First-principles data

compound  symmetry  system  functional  remark  result
Hf4CuP  P4/mcc  -  r²SCAN  -  elastic constant C11 218 GPa; elastic constant C12 116 GPa; elastic constant C13 101 GPa; elastic constant C33 212 GPa; elastic constant C44 73.4 GPa; elastic constant C66 45.5 GPa
SmGa6  P4/nbm, tetragonal  -  r²SCAN  -  σ_abs/V for a small spherical nanoparticle in water at λ = 400–700 nm 8.1 μm²/μm³; σ_abs/V for a small spherical nanoparticle in water at λ = 700–1350 nm 2.6 μm²/μm³
Fe2AlSi  P4/mmm  -  r²SCAN  -  absorptive part of the interband relative permittivity at 3 eV 14; absorptive part of the interband relative permittivity at 5 eV 6.8
C11H11NO2  P21, monoclinic  -  r²SCAN+rVV10  -  electron effective mass me* along the b direction 4.4 mₑ; electron mass 10° off the [10−1] direction 45 mₑ
ordered In0.5Ga0.5S  C2/c, monoclinic  -  r²SCAN+rVV10  -  hole effective mass at 15° from the normal to the bc plane 0.45 mₑ; b-axis hole mass mh,b 0.47 mₑ; hole effective mass at 15° from the c axis 0.98 mₑ
NaFeTiTe3  P-1  -  r²SCAN  With all its spins parallel, the crystal lies 33 meV per spin above this order in r2SCAN, which is far less than in the model. So its spins don't follow the model, and none of these values can be relied on  mean-field ordering temperature 1020 K
La3Ru3Al  Cmcm, orthorhombic  -  r²SCAN  -  absorptive part of the interband relative permittivity at 3 eV 17; absorptive part of the interband relative permittivity at 5 eV 7.1
NaLiPbBr4  Imma, orthorhombic  -  HSE  -  computed smallest direct band-gap energy Eg,dir 4.27 eV; computed Eg (with SOC) 3.50 eV; computed lowest direct energy gap with spin–orbit effects 3.73 eV
Y3Zn7Ga4  C2/m, monoclinic  -  r²SCAN  -  Y 4d projected DOS at the Fermi level (states/eV per Y atom) 0.59; Zn 3d projected DOS at the Fermi level (states/eV per Zn atom) 0.010; Ga 4s projected DOS at the Fermi level (states/eV per Ga atom) 0.023; Ga 4p projected DOS at the Fermi level (states/eV per Ga atom) 0.21
Ag2OsCl6  R-3, rhombohedral  -  r²SCAN+rVV10  -  distance to the convex hull 0.0 meV per atom; crystal binding energy relative to isolated atoms 3.22 eV/atom; D_calc 5.17 g/cm3; formation energy per atom including spin-orbit coupling -0.689 eV/atom
Pb2UO2(TeO3)3  P21/c  -  r²SCAN  -  average Bader volume of Pb 22.4 Å³; average Bader volume of U 14.2 Å³; average Bader volume of Te 18.1 Å³; average Bader volume of O 14.8 Å³
CsRb2AlSb2  Ibam  -  r²SCAN+rVV10  -  EFG Vzz (Sb) -17.4 ×10²¹ V/m²; quadrupole asymmetry parameter for antimony 0.39; Sb NQCC (absolute value) 229 MHz; highest zero-field quadrupole resonance frequency of the Sb nuclei 66.7 MHz
Ca4SnS5  I4, tetragonal  -  r²SCAN  -  formation energy from the elements -2.03 eV/atom
TaIr3In2  P4/mmm, tetragonal  -  r²SCAN  -  ε1 at 633 nm -2.5; ε″(633 nm) 17
Ruddlesden–Popper Na2La2Ti3O10  -  -  r²SCAN  -  hole effective mass mh* in the (001) plane 2.2 mₑ; hole effective mass along c 18 mₑ
BaAgInSn2  I-4m2, tetragonal  119Sn Mössbauer spectrum  r²SCAN  -  Sn isomer shift δ (vs. CaSnO3 or SnO2) 1.98 mm/s; quadrupole splitting (QS) at the Sn site 1.04 mm/s; EFG Vzz (Sn) -12.2 ×10²¹ V/m²; quadrupole asymmetry parameter for tin 0.42